At the PET-OMat-S (machine-learned potential) level, WMo3N4 (P-3m1) (+3% biaxial strain in the (0001) plane) shows a strain energy Es of 37.03 meV/atom and a mean in-plane normal stress in the tension-positive convention of 18.28 GPa.
At the PBEsol level, geikielite (magnesium titanate) (-1% axial strain in the [11-20] direction) shows a strain energy Es of 0.885 meV/atom and a stress along the uniaxial loading direction (positive for tension) of -2.485 GPa.